DFT results

Formula  Symmetry  Functional  E_form [eV/atom]
tetragonal AgZnAuSiTe4  I-4  HSE  -0.3
orthorhombic Ca3Ta4Nb2O12  Pmm2  r²SCAN  -2.9